Calculated properties

HSE06 hybrid DFT gives Rh₃Sn (I4/mmm) (remark: without LO-TO splitting) a highest phonon wavenumber at q = 0 (without LO–TO splitting) of 229 cm^-1.